Calculated properties

Au2 Ba1 Ge1 S2 Se2 [C2] | r²SCAN and r²SCAN+rVV10 | optical dielectric constant 6.77 | ε_ionic 5.67 | n 2.60 | birefringence δ 0.323 | reflectivity below the band gap 0.198 | electronic dipole polarizability 32.8 Å³ per formula unit
Rb1 Sm1 Te2 [R-3m] | r²SCAN and r²SCAN+rVV10 | optical dielectric constant 5.95 | ε_ionic 6.28 | n 2.44 | birefringence δ 0.393 | reflectivity below the band gap 0.175 | electronic dipole polarizability 22.6 Å³ per formula unit
Cl2 F12 Pb7 [P-6] | HSE06 | optical dielectric constant 3.54 | n 1.88 | birefringence δ 0.040 | reflectivity below the band gap 0.093 | electronic dipole polarizability 39.5 Å³ per formula unit
Ba2 Cu2 S5 Th1 [C2/m] | r²SCAN | optical dielectric constant 6.28 | ε_ionic 7.61 | n 2.51 | birefringence δ 0.195 | reflectivity below the band gap 0.184 | electronic dipole polarizability 36.6 Å³ per formula unit
CsPdCl3 [Ibam] | r²SCAN and r²SCAN+rVV10 | optical dielectric constant 3.39 | ε_ionic 2.07 | n 1.84 | birefringence δ 0.444 | reflectivity below the band gap 0.088 | electronic dipole polarizability 15.8 Å³ per formula unit
Co(BF4)2 [C2/c] | HSE06 | optical dielectric constant 1.91 | n 1.38 | birefringence δ 0.047 | reflectivity below the band gap 0.026 | electronic dipole polarizability 6.91 Å³ per formula unit
calcium tungsten oxide [Cmc2₁] | r²SCAN (remark: has imaginary modes) | optical dielectric constant 4.72 | n 2.17 | birefringence δ 0.155 | reflectivity below the band gap 0.137 | electronic dipole polarizability 10.2 Å³ per formula unit | max. polar LO freq. 906 1/cm; vs expt.: CaWO4 (I41/a): electronic permittivity 3.5 (single crystal, along c), refractive index 1.94 (at 420 nm); CaWO4 (scheelite, I41/a): size of the birefringence 0.016 (single crystal, at 589 nm)
brucite Mg(OH)2 [P-3m1] | r²SCAN and r²SCAN+rVV10 | optical dielectric constant 2.53 | ε_ionic 4.82 | n 1.59 | birefringence δ 0.004 | reflectivity below the band gap 0.052 | electronic dipole polarizability 3.16 Å³ per formula unit; vs expt.: electronic permittivity 2.5 (brucite, single crystal, along c, square of measured refractive index), refractive index 1.559 (brucite, at 589 nm), size of the birefringence 0.02 (brucite, single crystal, at 589 nm)